DFT results

Within r2SCAN+rVV10, Cs2RbNbTe4 in I-42m is found to have an electrons per atom (filled shells, Cs 5p) of 6.0, a band centre from the valence band top (filled shells, Cs 5p) of -8.23 eV, an electrons per atom (filled shells, Rb 4p) of 6.0, a band centre from the valence band top (filled shells, Rb 4p) of -10.98 eV, an electrons per atom (filled shells, Nb 4d) of 4.0 and a band centre from the valence band top (filled shells, Nb 4d) of -1.70 eV. Within r²SCAN, rhombohedral Sc2Pd4ZnSn in No. 166 is found to have an interband ε2 (0.5 eV) of 84, an interband ε2 (0.75 eV) of 55, an interband ε2 (1 eV) of 37, an interband ε2 (1.25 eV) of 21, an interband ε2 (1.5 eV) of 18 and an interband ε2 (2 eV) of 6.4. Within r2SCAN+U, rhombohedral Na9FeMo6O24 in No. 148 is found to have a mean Bader charge (Na) of 0.90 e, a mean Bader charge (Fe) of 2.02 e, a mean Bader charge (Mo) of 2.74 e and a mean Bader charge (O) of -1.11 e. tetragonal ScNi15Ge4 in No. 123 was studied in r²SCAN, where its mean Bader basin volume (Sc) equals 9.1 Å³, its mean Bader basin volume (Ni) equals 11.1 Å³ and its mean Bader basin volume (Ge) equals 12.4 Å³. Within r2SCAN+rVV10, monoclinic C8H8Cl2CoN2S2 in No. 15 is found to have a shear modulus of 9.1 GPa, a Young's modulus of 23.5 GPa, a Poisson ratio of 0.29, a density of 1.92 g/cm³, a hydrostatic bulk modulus of 12.2 GPa and a universal anisotropy index of 6.5. Within r2SCAN+rVV10, C8H19AlCl2N2 in P21 is found to have a bulk over shear modulus of 1.85, a longitudinal sound speed of 3.43 km/s, a transverse sound speed of 1.92 km/s, a mean sound speed of 2.14 km/s, a Debye temperature of 303 K and a minimum lattice thermal conductivity of 0.91 W/(m K). Within r²SCAN, orthorhombic ZnGaAl4 in No. 63 is found to have a resistivity times mean free path along worst axis of 8.55 ×10⁻¹⁶ Ω m². Within r²SCAN, tetragonal BaLa2In2 in No. 127 is found to have a states at the Fermi level of 1.06 per eV per atom. Hf3C2 in R-3m was studied in r²SCAN, where its states at the Fermi level per eV per atom of its element (Hf 5d) equals 0.61 and its states at the Fermi level per eV per atom of its element (C 2p) equals 0.11. Within r²SCAN, YZrNbN3 in P21/m is found to have an electrons per atom (filled shells, Y 4d) of 1.6, a band centre from the Fermi level (filled shells, Y 4d) of -3.68 eV, an electrons per atom (filled shells, Zr 4d) of 2.3, a band centre from the Fermi level (filled shells, Zr 4d) of -3.75 eV, an electrons per atom (filled shells, Nb 4d) of 3.5 and a band centre from the Fermi level (filled shells, Nb 4d) of -3.22 eV. Within r²SCAN, tetragonal ZrPt2Zn2 in No. 139 is found to have a quadrupole coupling size (Zn) of 9.84 MHz and a highest NQR line (Zn) of 2.95 MHz. monoclinic KBeGaCl4 in No. 11 was studied in HSE, where its calculated band gap equals 5.2 eV.